{"compound": "slab model of the orthorhombic Pca21 ZrO2 (011) surface (free-standing, 8 cation layers)", "system": "polar axis ∥ c, 3 O removed and 3 NH put in instead at each surface of a 38 Å² cell", "method": "one-shot HSE06 on r2SCAN+rVV10 orbitals and geometries", "remark": "not checked against measurements; includes the effect of the field from its faces' net charge; it may have no barrier to the lower form; rough, as the bare film leaves this phase; only metastable", "energy change from the bare film (per O replaced by NH, taking up NH3 and giving off H2O, negative if favorable) [eV]": 1.261}
{"compound": "silicon-I", "system": "complex formed by a substitutional indium atom and interstitial silicon, most stable configuration of each charge state", "method": "HSE06", "remark": "a charge isn't stable at this strain", "change in formation energy at -2% biaxial strain in the (001) plane in the most favourable orientation (charge 0) [meV]": 252, "change in formation energy at +2% biaxial strain in the (001) plane in the most favourable orientation (charge 0) [meV]": -362, "change in formation energy at +1% strain under uniaxial stress along [110] in the most favourable orientation (charge 0) [meV]": -109}